{"compound": "Ir1 Si1", "space_group": "Pnma, orthorhombic", "system": "free-standing (101) nanofilm (thickness 1.25 nm), atomic layers: 18, termination: Ir on Si (both surfaces), as-cut outer layer spacing: 0.21 Å, temperature: 300 K, current direction: [010], projection: atomic spheres", "method": "DFT (r2SCAN)", "remark": "magnetic here, unlike the bulk, perhaps spuriously; functionals differ widely on its moments", "share of the ballistic conductance (layer 7 from the top, Ir) [%]": 15.0, "share of the ballistic conductance (layer 8 from the top, Si) [%]": 0.8, "share of the ballistic conductance (layer 9 from the top, Si) [%]": 0.7}
{"compound": "fluorinated monoclinic HfO2(001) surface with 7.6 bridging F atoms per nm²", "system": "As atom (bonded to 3 H, and to Hf of the surface) of intact adsorbed AsH3, at a coverage of 0.95/nm²", "method": "HSE06 ΔSCF on r2SCAN+rVV10 geometries", "remark": "not checked against measurements; one of several forms of this termination; the surface is metastable, as it has a lower form", "core-level As 3d5/2 binding-energy shift (relative to As bonded to 3 H in gaseous AsH3) [eV]": 0.04}
{"compound": "rutile GeO2(110) fluorinated to 5.6 terminal F and 5.6 bridging F per nm²", "system": "etch step *GeF2 + *O + HF(g) + H2O(g) → *GeF2-F + *O-H + H2O(g) (HF splitting its H-F bond over GeF2 and O, with H2O as the proton's relay), one Ge whose initial neighbour distances are O 1.84, O 1.84, O 1.86, O 1.86, F 1.92, F 1.92 Å, in a 1.07 nm² cell", "method": "RPBE//r2SCAN+rVV10", "remark": "not checked against measurements; other bonds change too; sensitive to the slab's thickness", "reaction energy (from the separated reactants to the separated products) [eV]": 2.12}
{"compound": "polar Pca2₁ ZrO2 containing Er on 6.25% of cation sites together with compensating O-site vacancies on 1.56% of O sites", "system": "biaxially strained (-2%) (001) film, single Zr30Er2O63 SQS, coherent polarization reversal, O-crossing path through Pbcm (cation planes traversed)", "method": "DFT (r2SCAN)", "remark": "not checked against measurements", "switching barrier [meV per formula unit]": 131.3, "energy of the reversed state relative to the start, with the dopants left in place [meV per formula unit]": 1.9, "spontaneous polarization (half the charge switched along c) [μC/cm²]": 66.2}
{"compound": "diamond (C)", "system": "defect pair of a substitutional Si atom and a C vacancy (Si_C–V_C), charge +1, spin 1/2, about C2h symmetry, nucleus: C with 3 C at 1.51 to 1.53 Å and 1 Si at 2.00 Å, 2.7 Å from the atom with the most spin, mean of 4 alike", "method": "hybrid DFT (HSE06)", "isotropic ¹³C hyperfine coupling a [MHz]": 23.6, "axial ¹³C hyperfine coupling b (A∥ = a + 2b) [MHz]": 8.46, "net spin on the atom (in its Voronoi cell) [electrons]": 0.070, "net s spin on the atom (in its PAW sphere) [electrons]": 0.005, "net p spin on the atom (in its PAW sphere) [electrons]": 0.045}
{"compound": "loss of one N atom from adsorbed N2O to the Ir(111) surface, leaving NO* and N*, at a CO precoverage of 7.8 per nm²", "system": "1.03 nm² of surface per periodic cell", "method": "harmonic transition-state theory on RPBE//rev-vdW-DF2", "remark": "the barrier may be too high, as the path starts above the reactants' lowest state; the layer rearranges into a higher form than its reference, and a lower one may exist", "log10 of the backward rate constant in s⁻¹ (300 °C, per site at unit coverages)": 1.6, "log10 of the reaction probability per collision from the gas (300 °C, if the layer doesn't block it)": -17.8}
{"compound": "initially bare Rh(111), after adsorbing 8.0 Cl per nm²", "system": "reaction 1/2 Cl2(g) → Cl(surface), 0.75 nm² cell", "method": "rev-vdW-DF2//r2SCAN+rVV10", "remark": "r2SCAN+rVV10 missed its lab check; r2SCAN+rVV10's magnetism here may be an artefact", "mean reaction energy (from zero up to this coverage) [eV]": -1.78, "mean reaction energy (from 5.4 per nm² up to this coverage) [eV]": -1.14}
{"compound": "bare hexagonal La2O3(0001)", "system": "Cl atom (in Cl4Si2; bonded to Si; one of 2 alike) of reacted Si2Cl6 (split into Cl4Si2 (on La and O) and 2 × Cl (on La)), coverage 0.83 per nm²", "method": "r2SCAN on r2SCAN+rVV10 geometries", "remark": "other products may be lower", "Bader charge of Cl (ground state) [e]": -0.74, "range of the initial-state Cl 2p3/2 shifts over the like atoms (highest less lowest) [eV]": 0.14}